First-principles data

1. Si2Cl6 adsorbed on Si-terminated Mo3Si(110) precovered with 3.0 CO per nm², 1.35 nm² cell: rev-vdW-DF2 (remark: this method missed its lab check on clean surfaces) Ead (negative = bound) -0.67 eV
2. H2O adsorbed on the Rh(111) surface precovered with 3.0 × 10^14 CH2CHCH2/cm², 1.01 nm² cell: r2SCAN+rVV10//rev-vdW-DF2 (remark: the same calculation in rev-vdW-DF2 missed its lab check on clean surfaces; the slab's lower magnetic state isn't used) Ead (negative = bound) -0.41 eV